First-principles data

Formula	Symmetry	Functional	Remark	Formation energy [eV/atom]
orthorhombic MnAl2Ge	Cmcm	HSE06 hybrid DFT	doubtful: it includes the strain energy of another functional's geometry	0.21
monoclinic Ba2Sr2HfSnS8	Pm	MACE-MPA-0+D3(BJ) (machine-learned potential)	-	-1.75
orthorhombic SrCd6Zn2Ag2	Amm2	PET-OMat-S (machine-learned potential)	-	-0.13
rhombohedral Nb6Mo6Pb2SiGe	R3	r²SCAN+SOC	doubtful: it includes the strain energy of another functional's geometry	-0.09
HfTi2Al2	P4/mbm	mBEEF	doubtful: it includes the strain energy of another functional's geometry	-0.32
cubic NiCuAl2	Fm-3m	HSE06 hybrid DFT	doubtful: it includes the strain energy of another functional's geometry	-0.49
orthorhombic RuCu6Ni2	Immm	HSE06 hybrid DFT	doubtful	0.11
tetragonal MnAg3S4	I-42m	SevenNet-0 (machine-learned potential)	-	-0.13
triclinic Cd2SiGePAs3	P1	DFT-LDA	-	-0.09
V2Rh3	Immm	r²SCAN+SOC	-	-0.38
orthorhombic Ag2CrGaF8	Cmmm	DFT (PBEsol)	-	-2.00
monoclinic V5SeS3	Cm	DFT (PBEsol)	-	-0.97